Formula & Symmetry & System & Functional & Remark & Result \\
\hline
CdZn2S2Se & I-4m2 & -1% uniaxial strain along [100] & Stillinger-Weber (force field) & - & V/N 22.5 Å3/atom \\
VMoN₂ & #166 & - & PET-OMAD-S (machine-learned potential) & - & lowest Γ-point phonon frequency excluding acoustic modes (imaginary reported as negative) 94.94 1/cm \\
monteponite (CdO) & - & at p = 12 GPa & TPSS & doubtful & density of electronic states g(E) within roughly 0.2 eV on either side of the Fermi level 0.033 states/eV per atom \\
CoRu & #63 & - & GGA-PBEsol & - & θD^el 539.0 K \\